Calculated properties

* Ge2TaSe4 (P3): r²SCAN+rVV10 volume 23.9 Å³/atom
* monoclinic Na10CaIn8TiS20 (#10): DFT-HSE06 magnetic moment 0.00 μB/atom
* tetragonal NbPdZn2 (#99): DFT-r2SCAN magnetic moment 0.00 μB/atom
* tetragonal Mg5SiSb2 (#119): DFT-HSE06 calculated least direct gap 1.34 eV